Computed values

Within r²SCAN, Ti4MoCo3 (space group P4/mmm, no. 123) is found to have a volume of 13.6 Å³ per atom.
LuScV3O8 (space group Cm, no. 8) was studied in SevenNet-0 (machine-learned potential), where its volume equals 11.8 Å³ per atom.
La2Ru4Al3InB2 (space group I4mm, no. 107) was studied in r²SCAN, where its volume equals 17.3 Å³ per atom.
Within GGA-PBEsol, Cr2C (space group Fddd, no. 70) is found to have a volume of 8.7 Å³ per atom.
Within rev-vdW-DF2, Ta4SeS11 (space group Pm, no. 6) is found to have a volume of 18.9 Å³ per atom.
Within r2SCAN+D3(BJ)-ATM, perovskite YGaO3 (space group Pnma) is found to have a volume of 10.9 Å³ per atom.
Within GGA-PBEsol, Sc3C (space group R-3m, no. 166) is found to have a volume of 19.1 Å³ per atom.
Within GGA-PBEsol, WRuB4 (space group P-6m2, no. 187) is found to have a volume of 9.1 Å³ per atom.
La2InGa (space group P4/mmm, no. 123) was studied in PET-OMat-S (machine-learned potential), where its volume equals 29.0 Å³ per atom.
LaIrAs2 (space group R-3m) was studied in GGA-PBEsol, where its volume equals 20.0 Å³ per atom.
BeMg2TeSeS (space group Cm, no. 8) was studied in PET-OMAD-S (machine-learned potential), where its volume equals 23.6 Å³ per atom.
SnZnHg2S4 (space group P-42m, no. 111) was studied in PET-OMat-S (machine-learned potential), where its volume equals 26.8 Å³ per atom.